We ran r2SCAN for the defects, against the other code's G0W0 band edges on praseodymium stannate pyrochlore and found that its p-type doping limit above the G0W0 VBM is 1.49 eV and its n-type doping limit below the G0W0 CBM is 0.01 eV. When BeSiP2 (I-42d) is calculated with r2SCAN for the defects, against the other code's G0W0 band edges, the p-type doping limit above the G0W0 VBM is 0.38 eV and the n-type doping limit below the G0W0 CBM is -0.50 eV. When tetragonal BaAgSF (P4/nmm) is calculated with r2SCAN for the defects, against the other code's G0W0 band edges, the p-type doping limit above the G0W0 VBM is 0.01 eV and the n-type doping limit below the G0W0 CBM is 1.02 eV. When pseudowollastonite-type strontium metasilicate is calculated with r2SCAN for the defects, against the other code's G0W0 band edges, the p-type doping limit above the G0W0 VBM is 2.20 eV and the n-type doping limit below the G0W0 CBM is 0.76 eV. We ran r2SCAN for the defects, against the other code's G0W0 band edges on perovskite dysprosium orthogallate and found that its p-type doping limit above the G0W0 VBM is 1.60 eV and its n-type doping limit below the G0W0 CBM is 1.33 eV.